* Fe5PtNi2 (space group I4/mmm, no. 139): r²SCAN magnetization M 2.06 Bohr magnetons per atom